amorphous oxide with a metal composition of In:Ga:Zn = 2:3:1, O atom (bonded to 3 In at 2.12 to 2.16 Å), defect-free, quenched sample 8 by HSE06 on r²SCAN geometries (remark: such values missed their lab check; a learned potential made the glass) → ¹⁷O quadrupolar coupling constant C_Q 5.49 MHz
vacuum-separated ZrO2 (001) slab containing 6 cation layers and constructed from the monoclinic structure (space group P21/c), 2×1 cell, bare, doped with 1 Sn for Zr per 54 Å² cell, dopants in the second cation layer by r²SCAN+rVV10 (remark: this method missed its lab check) → segregation energy from the film's middle (negative if favorable) -0.029 eV per Sn
AlGa3P4 (P-43m), potassium on the gallium site (K(Ga)), an ordered alloy by DD-RSH-CAM → d_NN(K–P) at q = +1 2.83 angstrom, potassium displacement from the lattice site in the +1 charge state 0.66 angstrom, d_NN(K–P) at q = 0 2.78 angstrom, potassium displacement from the lattice site in the 0 charge state 0.72 angstrom, d_NN(K–P) at q = -1 2.71 angstrom, potassium displacement from the lattice site in the -1 charge state 0.59 angstrom
amorphous In-Ga-Zn oxide (In:Ga:Zn = 4:1:1), O atom (bonded to 4 In; 3.35 Å from the defect) at an O vacancy holding one H (charge +1; as H on metal; the missing O was bonded to 3 In; nearest metals In at 2.1 Å, In at 2.2 Å, In at 2.2 Å, In at 3.0 Å and In at 3.5 Å) by r2SCAN meta-GGA (remark: not checked against measurements; a learned potential made the glass; without the cell's charged background, about 0.2 eV higher per unit of positive charge; with the core hole its sign may differ) → ΔE_B(O 1s, initial state) with respect to the pristine-film O average -0.04 eV, initial-state ΔBE(O 1s) vs. the same atom without the defect 0.09 eV
[M − C3H7]⁺ formation by electron-impact dissociative ionization of gas-phase M = Nb(i-C3H7)F4, e⁻ + M → NbF4⁺ + •CH(CH3)2 + 2 e⁻ by ωB97M-V//ωB97X-D3(BJ) (remark: not checked against measurements) → thermodynamic threshold (T = 0 K) 10.31 eV
H-terminated Si(100)-(2×1) (one H per dimer atom), Ni atom (in C5H5Ni; bonded to 5 C, and to 3 Si of the surface) of the adsorbed product of the step Si-H* + NiCp2 → Si-Ni(C5H5)* + CpH, coverage 0.85 per nm² by HSE06 ΔSCF on r²SCAN+rVV10 geometries (remark: not checked against measurements; the product may have lower forms; less sure for a transition metal in a compound) → Ni 2p3/2 CLS relative to Ni coordinated to 4 C in an isolated Ni(CO)4 molecule -3.51 eV
β-gallia, silicon on the gallium site adjacent to nitrogen on the oxygen site (Si(Ga)–N(O)), charge 0, at a 4-fold site of O and a 4-fold site of Ga, Cs symmetry, atom: the defect's Si, with 3 O and 1 N as neighbours by r2SCAN meta-GGA → single-atom spring constant k_max along the stiffest direction with all other atoms clamped 39.9 eV/Å², middle eigenvalue of the on-site force-constant matrix with all other atoms held fixed 39.3 eV/Å², smallest eigenvalue of the on-site force-constant matrix with all other atoms held fixed 33.9 eV/Å²
a-InGaZnO4 obtained at a quenching rate of 3 K ps⁻¹, O atom (bonded to 2 In and 1 Zn; 2.71 Å from the defect) at an O vacancy holding one H (charge -1; as H on metal; the missing O was bonded to 2 Ga and 2 Zn; nearest metals Ga at 1.6 Å, Zn at 1.7 Å, Zn at 2.0 Å, Ga at 2.5 Å and Zn at 3.4 Å) by r2SCAN meta-GGA (remark: not checked against measurements; a learned potential made the glass; it may ionize in a larger cell; metals trap two of the electrons, and in HSE06 such forms are almost never as stable as charge +1; without the cell's charged background, about 0.2 eV higher per unit of positive charge; with the core hole its sign may differ) → ΔE_B(O 1s, initial state) with respect to the pristine-film O average -0.74 eV, initial-state ΔBE(O 1s) vs. the same atom without the defect -0.31 eV
La on Si's site near the interface of Si4O5N2 on Si(001), 1.5 Å into the amorphous Si4O5N2 from interface 2, at a site bonded to 1 N + 3 O by HSE06 hybrid DFT (remark: one site in one model; this method missed its lab check) → trap energy E_T − E_V for the 0/-1 transition, referenced to the Si valence band 0.48 eV, energy from the 0/-1 defect level up to the conduction band minimum of silicon 0.65 eV, E_t − E_v (0/-1), a-Si4O5N2 2.73 eV, trap depth below the conduction band of amorphous Si4O5N2, 0/-1 transition 3.27 eV
pristine molybdenum (110) substrate, Si atom (in BrSi; bonded to Br, and to 4 Mo of the surface) of reacted SiBr4 (split into BrSi (on Mo) and 3 × Br (on Mo)), coverage 0.89 per nm² by RPBE ΔSCF on r²SCAN+rVV10 geometries (remark: its lab check passed, but had no case like this; other products may be lower) → binding energy of the Si 2p3/2 photoemission line (zero at the Fermi level, calibrated using one measured line) 99.10 eV
α-quartz silicon dioxide, oxygen vacancy adjacent to fluorine on the oxygen site (V(O)–F(O)), net spin 0 μB at charge +3 and 1 μB at charge +2, in a metastable form at charge +3 by HISS (remark: one charge is never the lowest (negative U); the pair isn't bound at some charges; an unsure charge correction; such values missed their lab check) → E(q = +3, R_eq of q = +2) − E(q = +3, R_eq of q = +3) 2.60 eV, E(q = +2, R_eq of q = +3) − E(q = +2, R_eq of q = +2) 3.47 eV
lone Cr ad-atom directly on InAs(110), with no layer in between by r²SCAN+rVV10 (remark: this method missed its lab check on barriers; the adatom is metastable, as it's lower once it enters or rearranges the surface; it may sink or react before it hops; it lies within the top layers, so is no ordinary adatom; the saddle lies beneath the surface) → E_d (hopping, second easiest direction) 0.634 eV
Si2Cl6 adsorbed on Si-terminated IrSi(011) (axes b < a < c) precovered with 2.5 CH2CHCH2 per nm², 1.57 nm² cell by rev-vdW-DF2 → adsorbate net charge from Bader charge analysis -0.03 e, ΔΦ (after minus before adsorption) 0.04 eV, top harmonic vibrational frequency of the adsorbed species 592 cm-1
the gas-phase silylation Pt(acac)2 + SiHCl3 → Pt(SiCl3)(acac) + Hacac, Hacac: acetylacetone (enol), acac: acetylacetonate by ωB97X-D3(BJ) (remark: an atom bridges the metal and another atom in the product) → newly formed Pt–Si bond distance in product 1 2.18 angstrom, Mayer bond order of the new Pt-Si bond in the first product 1.24, partial atomic charge (Hirshfeld) on Pt in product 1 0.21 e
shorted metal-ferroelectric-metal structure of Pca2_1 Hf0.5Zr0.5O2(001) with Ti-terminated TiN(111) as top and bottom electrodes, 8 cation planes thick, ordered alloy, rock-salt TiN strained to fit the film, abrupt single-domain model, polarization counted from cubic fluorite, with 1/2 N added for each outermost cation at its top interface, polarized away from the top interface by spin-polarized r²SCAN+rVV10 on geometries relaxed without spin (remark: the same calculation in HSE06 missed its lab check; the film became distorted at an interface) → E_C − E_F at the interface that the polarisation points towards 0.37 eV
shorted metal-ferroelectric-metal structure of Pca2_1 HfO2(001) with Mo(110) as top and bottom electrodes, 8 cation planes thick, bcc Mo strained to fit the film, abrupt single-domain model, polarization counted from cubic fluorite, with 1/2 H added for each outermost cation at its top interface by PBEsol on r²SCAN+rVV10 geometries (remark: not checked against measurements) → average electron barrier of the two contacts, poled up minus poled down 0.00 eV, energy difference between polarization states (up minus down) -0.15 J m-2
β-Si3N4(0001) functionalized with NH2 at 6.0/nm² and NH at 6.0/nm², band of the twist of NH2 bonded to Hf and Si (mixed with the rock of NH2 bonded to Hf and Si; the lower in wavenumber of 2 such; one mode per cell) at the reacting site before the step N-HfCl2(NH2)* + NH3 → N-HfCl(NH2)2* + HCl (earlier: HfCl4 binds at N-H and loses Cl as HCl, then NH3 replaces the grafted group's Cl with NH2, releasing HCl), 1.5 nm² cell by rev-vdW-DF2 (remark: such values missed their lab check in r2SCAN+rVV10) → vibrational frequency in the harmonic approximation 926 cm-1
TiO2/SnO2 superlattice (anatase structure, (100) orientation), 2 and 2 cation planes in turn, stress-free, space group Pmna by DD-PBE0 on r²SCAN+rVV10 geometries (remark: not checked against measurements) → computed VBM–CBM gap 4.92 eV
regular As–As bond with a single additional H atom, near the Al2O3/As-terminated GaAs(001) interface, 1.0 Å into the GaAs from interface 1, the upper As-terminated (001) face of GaAs against Al2O3 by r2SCAN meta-GGA (remark: one site in one model; not checked against measurements) → binding energy with respect to atomic H (positive = exothermic binding), q = 0 → 0 1.72 eV, binding energy with respect to atomic H (positive = exothermic binding), q = -1 → -1 2.90 eV, binding energy relative to an isolated H atom with the Fermi level at midgap of GaAs (positive = bound) 2.11 eV, binding energy with respect to free atomic hydrogen for a Fermi level at the GaAs conduction-band edge (positive means favourable) 2.54 eV
Rh (metallic rhodium) (Fm-3m), randomly placed Ir atoms on Rh sites, 25.0 per 100 lattice sites, atoms at rest, averaged over directions by LDA + Kubo-Greenwood on PBEsol geometries (remark: the extrapolation to zero broadening is over 20% unsure; spin-orbit coupling, which is left out, would probably raise it) → electrical resistivity in the T → 0 limit 3.1 uOhm cm, residual resistivity per unit defect concentration 0.12 μΩ cm per % of sites
aminated monoclinic HfO2(001), with 3.8 bridging NH2 and 3.8 bridging OH per nm², F atom (bonded to Mo; accepting an H bond from N, accepting an H bond from O; one of 4 alike) of intact adsorbed MoF6, coverage 0.95 per nm² by HSE06 ΔSCF on r²SCAN+rVV10 geometries (remark: its lab check passed, but had no case like this; the surface is metastable, as it has a lower form; at best metastable, as a reacted form is lower) → F 1s binding energy (referenced to the vacuum level of the adsorbate-free surface, calibrated to one measured line) 689.60 eV
the gas-phase reaction Hf(tBu)(OMe)3 → Hf(OMe)3 + tBu by PBE0-D3(BJ) (remark: not checked against measurements) → entropy change of the reaction at 298 K and 1 bar 203 J/(mol K)
monoclinic zirconium oxide (P2_1/c), native oxygen interstitial adjacent to niobium on the zirconium site (O(i)–Nb(Zr)), charge -1 by r2SCAN meta-GGA (remark: such values missed their lab check, which had only other elements) → initial-state Zr 3d core-level shift ΔE_B with respect to the perfect crystal for the atom at 2.6 Å from the defect centre -0.15 eV, initial-state Zr 3d core-level shift ΔE_B with respect to the perfect crystal for the atom at 2.7 Å from the defect centre 0.17 eV
HfSiO4 (I41/amd), F on O's site next to a vacancy of Hf, charge 0, spin 1/2, about C1 symmetry, nucleus: F with 1 Si at 1.62 Å and 1 Hf at 2.46 Å, part of the defect, 3.14 Å from the atom with the most spin by HSE06 hybrid DFT (remark: this charge is never the stable one) → local spin population from Voronoi analysis 0.001 electrons